Calculated properties

r²SCAN+rVV10 run on Ca2Yb2Sb2O (I4/mmm) finished: volume = 24.6 A^3/atom